We ran r²SCAN+SOC on lutetium scandium aluminum nitride (Lu3Sc3Al2N) (Fmm2) and found that its E_form is -0.70 eV per atom.
We ran optB86b-vdW on the Sc-Ir-Ag compound Sc6IrAg5 (Cmmm) (remark: doubtful: it includes the strain energy of another functional's geometry) and found that its E_form is -0.44 eV per atom.
We ran LDA on Hf2FePtSb2 (I-42d) and found that its E_form is -0.76 eV per atom.
We ran PET-MAD-S 1.6+D3(BJ) (machine-learned potential) on Ca4Sr2SeTe5 (C2/m) and found that its E_form is -2.05 eV per atom.